Compound; Space group; Theory; Result
Sr2Rh3AuSn4; P-4m2; DFT (r2SCAN); "average Bader charge of Sr 1.43 e; average Bader charge of Rh -0.99 e; average Bader charge of Au -0.93 e; average Bader charge of Sn 0.26 e"
Al(OH)2At·2H2O; C2/c; r²SCAN+rVV10; "average Bader charge of Al 2.61 e; average Bader charge of O -1.39 e; average Bader charge of H 0.60 e; average Bader charge of At -0.64 e"
La4IrPd; P2_1/m; DFT (r2SCAN); "average Bader charge of La 0.99 e; average Bader charge of Ir -2.20 e; average Bader charge of Pd -1.76 e"
ScIrPdAl; F-43m; DFT (r2SCAN); "average Bader charge of Sc 1.62 e; average Bader charge of Ir -2.27 e; average Bader charge of Pd -1.11 e; average Bader charge of Al 1.76 e"
Ba3Zn3In8; Immm; DFT (r2SCAN); "average Bader charge of Ba 1.17 e; average Bader charge of Zn -0.21 e; average Bader charge of In -0.36 e"
Pd3Cu2Au3; Immm; DFT (r2SCAN); "average Bader charge of Pd -0.02 e; average Bader charge of Cu 0.34 e; average Bader charge of Au -0.20 e"
AgAu4Ga2; C2/m; DFT (r2SCAN); "average Bader charge of Ag 0.27 e; average Bader charge of Au -0.38 e; average Bader charge of Ga 0.63 e"
Sr2AgAu3Sn4; P-4m2; DFT (r2SCAN); "average Bader charge of Sr 1.45 e; average Bader charge of Ag -0.39 e; average Bader charge of Au -1.09 e; average Bader charge of Sn 0.19 e"
KSnPS4; P21/c; DFT (r2SCAN); "average Bader charge of K 0.86 e; average Bader charge of Sn 1.11 e; average Bader charge of P 1.60 e; average Bader charge of S -0.89 e"
YScCS; P6_3mc; DFT (r2SCAN); "average Bader charge of Y 1.85 e; average Bader charge of Sc 1.79 e; average Bader charge of C -2.22 e; average Bader charge of S -1.42 e"
CuGaZrSe3; Cmcm; DFT (r2SCAN); "average Bader charge of Cu 0.31 e; average Bader charge of Ga 0.64 e; average Bader charge of Zr 1.99 e; average Bader charge of Se -0.98 e"
Sc2ZrZn; P4mm; DFT (r2SCAN); "average Bader charge of Sc 0.90 e; average Bader charge of Zr -0.27 e; average Bader charge of Zn -1.53 e"
Pt3In; I4/mmm; DFT (r2SCAN); "average Bader charge of Pt -0.38 e; average Bader charge of In 1.13 e"
RbMnCmWO6; P21; r²SCAN+U; "average Bader charge of Rb 0.87 e; average Bader charge of Mn 1.52 e; Bader partial charge averaged over Cm sites 2.14 e; average Bader charge of W 3.14 e; average Bader charge of O -1.28 e"
Cs4NpBr7; C2/m; r²SCAN+U; "average Bader charge of Cs 0.86 e; average Bader charge of Np 1.97 e; average Bader charge of Br -0.77 e"
SrAu10Ga2; Fmmm; DFT (r2SCAN); "average Bader charge of Sr 1.50 e; average Bader charge of Au -0.29 e; average Bader charge of Ga 0.72 e"
iridium ditelluride (IrTe2); C2; r²SCAN+rVV10; "average Bader charge of Ir -0.41 e; average Bader charge of Te 0.20 e"
Rb2Pb2O3; I213; DFT (r2SCAN); "average Bader charge of Rb 0.82 e; average Bader charge of Pb 1.12 e; average Bader charge of O -1.29 e"
C16H15ClN2OS; P-1; r²SCAN+rVV10; "average Bader charge of C 0.15 e; average Bader charge of H 0.11 e; average Bader charge of O -1.21 e; average Bader charge of N -1.32 e; average Bader charge of S -0.01 e; average Bader charge of Cl -0.25 e"
Mg2PtAl6; P-3m1; DFT (r2SCAN); "average Bader charge of Mg 1.58 e; average Bader charge of Pt -4.39 e; average Bader charge of Al 0.21 e"
LaY4Te5; Immm; r²SCAN+rVV10; "average Bader charge of La 1.42 e; average Bader charge of Y 1.64 e; average Bader charge of Te -1.60 e"
Zr3Ti3SiAs2; P-62m; DFT (r2SCAN); "average Bader charge of Zr 1.14 e; average Bader charge of Ti 0.97 e; average Bader charge of Si -2.40 e; average Bader charge of As -1.98 e"
CoRu3Al4; I4/mmm; DFT (r2SCAN); "average Bader charge of Co -1.20 e; average Bader charge of Ru -2.32 e; average Bader charge of Al 2.04 e"
Ti2VO2(PO4)2; P2_1/c; r²SCAN+U; "average Bader charge of Ti 2.40 e; average Bader charge of V 1.65 e; average Bader charge of P 3.91 e; average Bader charge of O -1.43 e"